Sc<sub>2</sub>SbAs (space group R-3m, #166) was studied in r²SCAN (remark: the crystal is unstable), where its energy release (−ΔE) on reactive uptake of H<sub>2</sub> equals 0.16 eV per molecule.